According to r2SCAN+rVV10, polar orthorhombic (Pca21) Hf0.5Zr0.5O2 ((001) film at +2% biaxial strain, one quasi-random Hf16Zr16O64 cell, single domain, axis 1 the long one and 3 along the polarization as counted from fluorite) has a clamped-ion term e33^(0) of 0.60 C/m2, an ion-relaxation contribution to e33 of -2.75 C/m2 and a clamped-ion C33 of 421 GPa.